Computed values

RPA@r2SCAN gives 2H-niobium(IV) selenide (remark: doubtful: a label or description may not fit the structure that was computed) an energy difference ΔE with respect to the octahedral 1T phase of -36.27 meV per atom.
HISS gives cubic silicon ditelluride [Pa-3, #205] (remark: doubtful: it includes the strain energy of another functional's geometry) an energy difference ΔE with respect to the octahedral 1T phase of 254.1 meV per atom.
LDA (VWN) predicts that cubic palladium diselenide (remark: doubtful: it includes the strain energy of another functional's geometry) has an energy difference ΔE with respect to the octahedral 1T phase of 49.23 meV per atom.
SCAN gives hexagonal platinum ditelluride [P6_3/mmc, #194] (remark: doubtful: it includes the strain energy of another functional's geometry) an energy difference ΔE with respect to the octahedral 1T phase of 311.0 meV per atom.